When Fm-3m Cu(110) on P-3m1 CaO2H2(0001) is calculated with r2SCAN+rVV10 (remark: this method failed a lab check: work of separation), the work of separation is 0.536 J/m².

We ran r2SCAN+rVV10 on Fm-3m CaTe(100)/F-43m InSb(110) and found that its work of separation is 0.431 J/m², its shortest distance across is 3.14 Å and its interface dipole is -0.756 eV.

When P312 SrGeTeO6(11-22)/Fm-3m Mg2Si(111) is calculated with r2SCAN+rVV10, the work of separation is 1.91 J/m², the shortest distance across is 1.79 Å and the interface dipole is 1.53 eV.

When monolayer MoSTe stacked on monolayer MoTeSe is calculated with r2SCAN+rVV10 with HSE06 band edges (remark: this method failed a lab check: barrier for holes), the hole barrier from the lower sheet into the upper is -0.929 eV.

When a film of P6_3/mmc Mg(0001) on Fm-3m Na2S(111) is calculated with r2SCAN+rVV10 with HSE06 band edges (remark: this method failed a lab check: a barrier's change between two metals on one substrate), the electron barrier is 1.37 eV and the hole barrier is 2.21 eV.

We ran r2SCAN+rVV10 with HSE06 band edges on a film of Fm-3m Pt(111) on P-3m1 Ba5Ta4O15(0001), coincidence cell 2 (remark: this method failed a lab check: a barrier's change between two metals on one substrate) and found that its electron barrier is 2.73 eV and its hole barrier is 1.62 eV.

We ran r2SCAN+rVV10 with HSE06 band edges on the P3_121 AlAsO4(0001)/P6_3/mmc Na3P(0001) interface and found that its valence offset (film less substrate) is -5.05 eV and its conduction offset (film less substrate) is 0.0253 eV.

We ran r2SCAN+rVV10 on Fm-3m Cu(100)/P2_1/c NdPO4(010) and found that its shortest distance across is 2.02 Å and its interface dipole is 0.554 eV.

When the Pm-3m SrTiO3(100)/I-42d ZnSnP2(100) interface, coincidence cell 2 is calculated with r2SCAN+rVV10 with HSE06 band edges, the valence offset (film less substrate) is -1.94 eV and the conduction offset (film less substrate) is -0.324 eV.

When Ca dissolved in Al at 550 K is calculated with r2SCAN meta-GGA, the free energy of segregation to grain boundaries is -1.15 eV, the segregation energy at the deepest site is -1.44 eV and the volume added per dissolved atom is 17.4 Å³.

We ran r2SCAN+rVV10 with HSE06 band edges on the F-43m CdTe(110)/P-4m2 AlInAs2(112) [zincblende (110)] interface and found that its valence offset (film less substrate) is -0.224 eV and its conduction offset (film less substrate) is -0.331 eV.

We ran r2SCAN+rVV10 on Pbcm PbO(100)/I4/mmm Ba2PbO4(110) and found that its work of separation is 0.429 J/m², its shortest distance across is 2.66 Å and its interface dipole is 0.0244 eV.